Calculated properties

When an O atom (in a molecule with no bond to the surface; bonded to C; one of 6 alike) of intact adsorbed dicobalt hexacarbonyl tert-butylacetylene on α-cristobalite SiO2(101) with 4.9 single silanols per nm² (coverage 0.61 per nm²) is calculated with r²SCAN ΔSCF on r²SCAN+rVV10 geometries (remark: its lab check passed, but had no case like this), the E_B(O 1s) (adsorbate-free surface E_vac = 0, calibrated to one experimental line) is 539.13 eV, the ΔE_B(O 1s) relative to the substrate line is 1.16 eV, the initial-state part of BE(O 1s) − BE(substrate O 1s) is 1.85 eV and the final-state (screening) contribution to the O 1s binding energy shift from the substrate line is -0.69 eV. We ran r²SCAN on beryllium in place of an titanium atom in amorphous TiN (mean over sites) (remark: a learned potential made the glass) and found that its magnetic moment per Be atom is 0 Bohr magnetons and its nearest-neighbor distance of Be is 1.71 Å. When wurtzite-type CaO supercell (16 f.u.) with 4 Zn substituting for Ca (one quasi-random cell, stress-free) is calculated with HSE06 on r²SCAN+rVV10 geometries (remark: not checked against measurements; the wurtzite cell's phonons weren't tested), the energy relative to the rock-salt phase is 63.4 meV per formula unit. When an ordered monolayer of the amine C10H6F17N (R-NH2 → RNH2*, R = 1H,1H,2H,2H-perfluorodecyl) on bare Rh(111) substrate (3.22 molecules per nm², 2 per cell) is calculated with rev-vdW-DF2, the number of gauche dihedrals in the tail chains is 0 per cell, the avg. no. of bonds to substrate is 1 per molecule and the average N–Rh bond length (molecule–surface) is 2.15 Å.